When Ba2Lu2O5 [Ima2] is calculated with SCAN+rVV10 (remark: doubtful: it includes the strain energy of another functional's geometry), the energy of formation is -3.47 eV/atom.